{"formula": "Ag2Zn2AlGaSe6", "sg": "#1", "xc": "r²SCAN+SOC", "electron effective mass [m_0]": 0.12}
{"formula": "TiSnPtS6", "sg": "#8", "xc": "OFR2", "remark": "doubtful", "electron effective mass [m_0]": 1.53}
{"formula": "CsRb2Au3As2", "sg": "#166", "xc": "OFR2", "electron effective mass [m_0]": 0.29}
{"formula": "ordered CsI0.5Br1.5", "sg": "#8", "xc": "DFT (r2SCAN)", "remark": "doubtful", "electron effective mass [m_0]": 1.20}